compound	space group	method	result
NaAgCl4	P21/c	HSEsol	cell volume per atom 26 A^3/atom
CsAlMo2O8	P-3m1	r2SCAN+U	D$_{calc}$ 3.66 g/cm^3; energy relative to competing phases -20 meV atom⁻¹